r²SCAN+rVV10 predicts that a neutral Mg atom on In's site in clean InN(0001)-(2×2) with In adatoms (A = 1.30 nm² per surface cell) (remark: the polar slab has an unscreened field) has a mean length of the Mg atom's bonds to the host (in an adatom's place) of 2.92 Å, a mean length of the Mg atom's bonds to the host (in the top atomic layer (a threefold site)) of 2.03 Å, a mean Mg–host bond length with Mg two atomic layers below the topmost layer of 2.10 Å and a mean length of the Mg atom's bonds to the host (in the fifth atomic layer) of 2.10 Å. r²SCAN+rVV10 gives a neutral Mg atom on Ga's site in clean GaN(11-20) surface (A = 1.14 nm² per surface cell) an average bond length between Mg in the outermost atomic layer and its host neighbors of 2.02 Å, a mean distance from Mg in the second atomic layer to its bonded host neighbours of 2.04 Å, a mean Mg–host bond length with Mg two atomic layers below the topmost layer of 2.05 Å, a mean length of the Mg atom's bonds to the host (in the fourth atomic layer) of 2.04 Å and a mean length of the Mg atom's bonds to the host (in the fifth atomic layer) of 2.04 Å.